Simulation summary

With r2SCAN+rVV10, we obtain for PdBr2 (space group C2/c) a stiffness matrix element C$_{11}$ of 30.8 GPa, a stiffness matrix element C$_{12}$ of 6.5 GPa, a stiffness matrix element C$_{13}$ of 10.5 GPa, a stiffness matrix element C$_{22}$ of 22.9 GPa, a stiffness matrix element C$_{23}$ of 12.0 GPa and a stiffness matrix element C$_{33}$ of 43.6 GPa.

With r²SCAN, we obtain for ScAl3N4 (space group Cm) a stiffness matrix element C$_{44}$ of 81.3 GPa, a stiffness matrix element C$_{55}$ of 76.6 GPa, a stiffness matrix element C$_{66}$ of 97.7 GPa, a stiffness matrix element C$_{15}$ of -25.8 GPa, a stiffness matrix element C$_{25}$ of -5.7 GPa and a stiffness matrix element C$_{35}$ of -6.2 GPa.

Calculations on Ta2Nb9 (space group C2/m) with r²SCAN yield a stiffness matrix element C$_{11}$ of 213 GPa, a stiffness matrix element C$_{12}$ of 157 GPa, a stiffness matrix element C$_{13}$ of 170 GPa, a stiffness matrix element C$_{22}$ of 220 GPa, a stiffness matrix element C$_{23}$ of 160 GPa and a stiffness matrix element C$_{33}$ of 209 GPa.

Calculations on ScSb$_3$S$_6$ (space group #11) with r2SCAN+rVV10 yield a stiffness matrix element C$_{46}$ of 10.0 GPa.